ZnAlPSe (R3m) / GGA-PBEsol (remark: doubtful) / m_e* 0.14 m₀